Computed values

At the rVV10 level, RhAlBr6 (C2) (on the lattice of RhAlCl6) (remark: without LO-TO splitting) shows a highest zone-center phonon frequency of 328 cm-1.
According to r2SCAN, ZnAgSbO4 (I-4, no. 82) (remark: without LO-TO splitting) has a highest zone-center phonon frequency of 744 cm-1.
At the r2SCAN level, ZnLuPO (R-3m, no. 166) (at the lattice parameters of LaZnPO) (remark: without LO-TO splitting) shows a highest zone-center phonon frequency of 466 cm-1.
According to MACE-MPA-0 (machine-learned potential), BiAgOTe (Cmme, no. 67) (at 1.5 GPa) (remark: without LO-TO splitting) has a highest zone-center phonon frequency of 386 cm-1.
At the PET-OMAD-S (machine-learned potential) level, the silver bismuth selenide Ag3BiSe4 (C2/m, no. 12) (remark: without LO-TO splitting) shows a highest zone-center phonon frequency of 195 cm-1.
At the PBEsol level, AgInGeSe4 (I-4) (+0.5% uniaxial strain along [001]) (remark: without LO-TO splitting) shows a highest zone-center phonon frequency of 270 cm-1.
According to r2SCAN, the silver tin gallium fluoride AgSnGaF6 (P312, no. 149) (at the lattice parameters of NaSnGaF6) (remark: without LO-TO splitting) has a highest zone-center phonon frequency of 537 cm-1.
At the PBEsol level, Mg3Ba3AsP2H3 (R3, no. 146) (remark: without LO-TO splitting) shows a highest zone-center phonon frequency of 905 cm-1.
According to PBEsol, the potassium lithium mercury telluride KLiHgTe2 (I-4m2, no. 119) (remark: without LO-TO splitting) has a highest zone-center phonon frequency of 275 cm-1.
According to HSE06, the La-Cu-In compound La4CuIn (P4/mmm, no. 123) (remark: doubtful: it relaxed to a cell whose proportions differ from the given one's by over 8%; without LO-TO splitting) has a highest zone-center phonon frequency of 114 cm-1.
At the r2SCAN level, the zinc titanium oxide Zn6TiO8 (Fm-3m, no. 225) (-0.75% strain applied along the [111] axis) (remark: without LO-TO splitting) shows a highest zone-center phonon frequency of 632 cm-1.
According to PBEsol, β′-molybdenum trioxide (-1% (001) biaxial strain) (remark: without LO-TO splitting) has a highest zone-center phonon frequency of 1017 cm-1. In the lab, unstrained MoO3 (Pnma) shows a highest zone-centre phonon of 1004 cm⁻¹ (298 K, b_u Mo-O1 stretch, infrared spectroscopy).